Computed values

SrZnIn2Sn in I4mm by r²SCAN → shear modulus 19.4 GPa, Young's modulus 51.1 GPa, Poisson ratio 0.32, density 6.26 g/cm³, hydrostatic bulk modulus 46.1 GPa, universal anisotropy index 0.54
C2H3KN8O2 in P-1 by r²SCAN+rVV10 → shear modulus 13.0 GPa, Young's modulus 33.6 GPa, Poisson ratio 0.29, density 2.06 g/cm³, hydrostatic bulk modulus 21.8 GPa, universal anisotropy index 4.3